Calculated properties

Crystal	Space group	System	Functional	Paramagnetic DMFT band gap [eV]	Largest screened local moment along one axis from paramagnetic DMFT [μB]	Largest equal-time local moment ⟨m_z²⟩^(1/2) from dynamical mean-field theory (DMFT) [μB]
Mn3Fe	Pmmm, no. 47	double counting: fixed, kelvin: 600	r2SCAN+DMFT at 600 K with a fixed double counting, paramagnetic	0.0	2.59	3.09